Calculated properties

compound	system	functional	remark	C_Q (e²qQ/h) of ⁷¹Ga [MHz]	asymmetry parameter η of the electric field gradient tensor
amorphous InGaZnO4	Ga atom (bonded to 6 O; 3.51 Å from the defect) at an O vacancy holding one H (charge -1; as H on metal; the missing O was bonded to 1 In, 1 Ga and 1 Zn; nearest metals Ga at 1.8 Å, Zn at 2.1 Å, In at 2.6 Å, Zn at 2.7 Å and Zn at 3.3 Å)	DFT (r2SCAN)	such values missed their lab check; a learned potential made the glass; it may ionize in a larger cell; metals trap two of the electrons, and in HSE06 such forms are almost never as stable as charge +1; includes a lasting rearrangement of the glass	17.1	0.54